surface of amorphous HfO$_{2}$, initially bare, with 10.0 HF per nm² added, recoil ejection of H from the surface, hydrogen at a depth of 2.12 Å from the slab's highest atom, attached through 1 H–F bond, recoiling perpendicularly outward, 0 K, 1.19 nm² cell
functional: r²SCAN
remark: a learned potential made the glass
H–F distance (bond to the surface, before recoil): 1.03 Å
q$_{Bader}$ of the kicked H (before the kick): 0.76 e
average net atomic charge (Bader) per F atom bonded to it before the recoil is applied: -0.81 e